First-principles data

Calculations on 6-layer WSe$_2$ with AbA BcB CaC AbA BcB CaC stacking (sites lettered from the bottom, anions in capitals) with LDA (remark: not checked against measurements) yield an E$_v$ vs. top-surface vacuum level of -5.162 eV and a conduction-band minimum (CBM) measured from the upper-surface vacuum level of -4.306 eV.